Calculated properties

| Crystal | Symmetry | Method | Volume [Å³ per atom] |
|---|---|---|---|
| Nb₄W₃Mn | No. 123 | r²SCAN | 16.5 |
| Mg4RuPtSi2 | P-6m2 | r²SCAN | 16.9 |
| Sr₂InRh₃O₈ | No. 160 | r²SCAN | 14.2 |
| La₃ScSn₂ | No. 71 | r²SCAN | 32.3 |
| PrFe₂Ga₈ | No. 55 | r²SCAN | 16.5 |
| YSc2MgPt2 | P-3m1 | r²SCAN | 20.4 |
| Sc6C2I11 | P-1 | r²SCAN+rVV10 | 30.9 |
| LaSc2Ag2Sn2 | R-3m | r²SCAN | 24.0 |